DFT results

| Crystal | Theory | Remark | Result |
|---|---|---|---|
| SiH3N(C(CH3)(NCH(CH3)2))(CH(CH3)2) adsorbed on Ni/Si-terminated NiSi(010) (axes b < a < c) | rev-vdW-DF2 | a lower, chelated state may have been missed | minimum adsorbate–surface C–Si distance 2.08 Å; minimum adsorbate–surface N–Si distance 1.75 Å; minimum adsorbate–surface Si–Ni distance 2.27 Å; minimum adsorbate–surface H–Ni distance 1.57 Å; longest C-C bond length in the adsorbate 1.54 Å; longest C-N bond length in the adsorbate 1.49 Å |
| transfer of one hydrogen atom from adsorbed Mo(NH3)I4 to the Mo/N-terminated β-Mo2N(001) surface to leave adsorbed Mo(NH2)I4 | harmonic transition-state theory on RPBE//rev-vdW-DF2 | close to its periodic image, so may depend on the cell's size; only an estimate, as no saddle converged; a reactant or product has no intact minimum | 300 °C reverse rate constant per site at unit coverages, log10(k/s⁻¹) 0.0 |